## free pair of neutral scandium and silver atoms, lowest electronic state found, relative to the separate atoms
scalar-relativistic r2SCAN results
remark: not checked against measurements
pair potential V(r) at r = 2 Å: 0.303 eV
pair potential V(r) at r = 2.2 Å: -0.955 eV
pair potential V(r) at r = 2.4 Å: -1.521 eV